{"compound": "orthorhombic Ba2PtSi", "space_group": "Amm2", "system": "(010) face, d_slab = 7.5 Å", "method": "DFT (r2SCAN)", "electron work function [eV]": 3.1}
{"compound": "ScNbGe", "space_group": "P4/nmm", "system": "(001) surface, 22.1 Å film", "method": "AM05", "electron work function [eV]": 2.1}
{"compound": "tetragonal Pb2Pt", "space_group": "I4/mcm", "system": "(100) face, d_slab = 10.5 Å", "method": "r²SCAN+SOC", "electron work function [eV]": 3.8}
{"compound": "orthorhombic Cu2S3Sn", "space_group": "Imm2", "system": "(010) face, d_slab = 22.8 Å", "method": "DFT (r2SCAN)", "electron work function [eV]": 4.8}
{"compound": "trigonal AgRh2Sr6", "space_group": "P-31m", "system": "(10-10) face, d_slab = 12.7 Å", "method": "DFT-PBEsol", "electron work function [eV]": 2.4}
{"compound": "MnFeCoNi", "space_group": "I-4m2", "system": "(100) surface, 6.9 Å film", "method": "hybrid DFT (HSE06)", "remark": "doubtful", "electron work function [eV]": 4.4}
{"compound": "As2Ta", "system": "film with its surfaces parallel to the (101) planes, approx. thickness 10 Å, Si instead of the outermost As", "method": "hybrid DFT (HSE06)", "electron work function [eV]": 4.9}
{"compound": "AgCu", "space_group": "P4/nmm", "system": "(001) surface, 14.0 Å film", "method": "DFT-PBEsol", "electron work function [eV]": 4.4}
{"compound": "tetragonal As2Cu2Sr", "space_group": "P4/nmm", "system": "(100) face, d_slab = 8.5 Å", "method": "DFT-PBEsol", "electron work function [eV]": 4.1}
{"compound": "tetragonal Co4Ge6Zr", "space_group": "I-42m", "system": "(001) face, d_slab = 12.8 Å", "method": "DFT-PBEsol", "electron work function [eV]": 5.0}
{"compound": "ZnSn4", "space_group": "Ccce", "system": "(010) surface, 11.8 Å film", "method": "hybrid DFT (HSE06)", "electron work function [eV]": 3.8}
{"compound": "tetragonal MgPd5Zn2", "space_group": "I4/mmm", "system": "(100) face, d_slab = 6.1 Å", "method": "hybrid DFT (HSE06)", "electron work function [eV]": 4.6}
{"compound": "BaZnBiSb", "space_group": "I4/mmm", "system": "(100) surface, 11.3 Å film", "method": "SG4", "electron work function [eV]": 3.6}
{"compound": "Sc2Co3Al", "system": "(10-10) film, about 9 Å thick (on the ordered crystal's own axes)", "method": "DFT-PBEsol", "electron work function [eV]": 3.5}
{"compound": "trigonal RhY2Zn6", "space_group": "P-3m1", "system": "(11-20) face, d_slab = 11.1 Å", "method": "HSE12s", "electron work function [eV]": 4.0}
{"compound": "CS2Ta2", "system": "substitutional vanadium on the Ta site in a sheet, substituted fraction x = 1/14", "method": "rev-vdW-DF2", "remark": "doubtful", "electron work function [eV]": 5.6}
{"compound": "FeCo5", "space_group": "P-3m1", "system": "(10-10) surface, 6.8 Å film", "method": "HSE12s", "remark": "doubtful: the cells may differ in a second way, such as a distortion that only some of them made, so their differences needn't come from the stated change", "electron work function [eV]": 4.5}
{"compound": "tetragonal N4Ti3Zr", "space_group": "I4/mmm", "system": "(100) face, d_slab = 10.8 Å", "method": "EV93", "electron work function [eV]": 2.0}
{"compound": "rhombohedral Ni2Sn3", "space_group": "R-3c", "system": "(0001) face, d_slab = 10.9 Å", "method": "DFT (r2SCAN)", "electron work function [eV]": 4.0}
{"compound": "MoAl", "space_group": "P4/nmm", "system": "(100) surface, 8.0 Å film", "method": "hybrid DFT (HSE06)", "electron work function [eV]": 4.0}
{"compound": "BaIrAs2", "space_group": "Cmcm", "system": "(100) surface, 11.5 Å film", "method": "vdW-DF2", "electron work function [eV]": 3.1}
{"compound": "trigonal Hf3N4Sc2", "space_group": "P-3m1", "system": "(10-10) face, d_slab = 11.0 Å", "method": "hybrid DFT (HSE06)", "electron work function [eV]": 3.7}
{"compound": "AlMoRu2", "system": "film with its surfaces parallel to the (110) planes, approx. thickness 8 Å, Cu instead of the outermost Ru", "method": "DFT (r2SCAN)", "electron work function [eV]": 4.4}
{"compound": "TiPdAu2", "space_group": "Pmmn", "system": "(001) surface, 9.9 Å film", "method": "DFT-PBEsol", "electron work function [eV]": 4.8}